First-principles data

Formula & System & Theory & Remark & Result \\
\hline
monoclinic ZrO$_2$ & Sr-Cl pair ($\mathrm{Sr_{Zr}}$–$\mathrm{Cl_{O}}$), charge -2, spin 1/2, on the O site with 3 Zr at a mean 2.09 Å, about C1 symmetry, nucleus: Zr with 7 O at 2.06 to 2.30 Å, 3.09 Å from the atom with the most spin & r2SCAN on HSE06 geometries & hardly checked against measurements for such a metal; the orbital term is left out, and may be large; the isotropic part lacks core polarization; in a test radical the isotropic part was over 25% off the all-electron value & ⁹¹Zr dipolar hyperfine term T (A∥ = a$_{iso}$ + 2T) -7.08 MHz \\
hexagonal wurtzite-phase CdSe, space group P6₃mc (No. 186), with In on 6.25% of the Cd sites (1.1×10^21 cm^-3) & without spin-orbit coupling, r2SCAN+rVV10 cell size and shape kept as before doping, periodically spaced neutral dopants & r²SCAN & the same calculation in HSE06 missed its lab check & cc component of the optical mass tensor for undoped host bands rigidly filled to the same electron density 0.449 m₀; conductivity effective mass perpendicular to c (pristine host, rigid-band model, same electron density) 0.481 m₀ \\